DFT results

Ge1 Os1 Ti1 (110) [#46] was studied in RPA, on RPBE's structures, where its adsorption energy of CO in the RPA equals -2.48 eV.
Within HSE06, as a correction to r2SCAN+rVV10, ilmenite ZnSnO$_3$ (0001) is found to have an ionisation energy by HSE06 of 7.85 eV and an electron affinity by HSE06 at the most stable face of 4.45 eV.
Within r2SCAN, Dy2 Ru1 Si2 [#12] (remark: 4f moments left out; the magnetic order is undecided) is found to have a largest atomic moment of 0.07 μB, a magnetisation of 0.03 T, a size of the spin polarisation at Fermi level of 41 % and a lead of parallel spins over the best other order of 3 meV per magnetic atom.
Cs2 Ge3 O9 Sn1 (10-11) [#176] was studied in r2SCAN (remark: may be polar), where its surface energy equals 1.1 J/m².
Within r2SCAN, B4 Ni1 Sc1 [#55] is found to have a formation energy of -0.6 eV per atom.
V3Pd [Fm-3m] was studied in r2SCAN (remark: the magnetic order is undecided), where its largest atomic moment equals 1.32 μB, its magnetisation equals 0.24 T, its size of the spin polarisation at Fermi level equals 89 % and its lead of parallel spins over the best other order equals -34 meV per magnetic atom.
Within r2SCAN, Cr1 Mg2 N3 [#36] (remark: the magnetic order is undecided) is found to have a magnetic moment of 0.2 μB per atom.
Within r2SCAN, F at an interstitial site in Cu1 La5 Ni4 O20 Sr5 [#1] is found to have a binding energy of one added F atom of 2.35 eV, a volume that one added F atom takes up of 7.0 Å³ and a change of the cell's net moment with one F atom added of -1 μB.
Within r2SCAN, Ni6 Tl1 Y12 (211) [#204] is found to have a surface energy of 1.2 J/m².
Within r2SCAN, Fe1 Ir1 La1 Si2 [#119] is found to have a density of 8.53 g/cm³, an energy above competing phases of 31 meV/atom, a cohesive energy of 5.81 eV/atom and a states at Fermi level of 0.59 per eV per atom.
Gd1 Ge1 Ir1 (101) [#62] was studied in r2SCAN, where its adsorption energy of H by r2SCAN equals -0.85 eV, its adsorption energy of CO by r2SCAN equals -2.486 eV and its adsorption energy of H less that of CO by r2SCAN equals 1.64 eV.
CaGa(HAsO$_4$)(AsO$_4$)·2H$_2$O [#4] was studied in r2SCAN+rVV10, where its density equals 3.21 g/cm³, its energy above competing phases equals 44 meV/atom and its cohesive energy equals 4.33 eV/atom.